Calculated properties

With r2SCAN meta-GGA, we obtain for ZrAl$_{3}$ (zirconium trialuminide) in I4/mmm, No. 139 (D023 structure, in tension along [110], other stresses relaxed) a volume change (at 15% tensile strain) of 9.5 %, a volume change (at 17.5% tensile strain) of 10.7 % and a volume change (at 20% tensile strain) of 11.6 %.